DFT results

tetragonal Sc3GaN4 (I4/mmm, #139) by DFT (PBEsol) → calculated minimum direct energy gap 0.444 eV
rhombohedral Al5P3As2 (R3m, #160) by hybrid DFT (HSE06) → calculated minimum direct energy gap 3.136 eV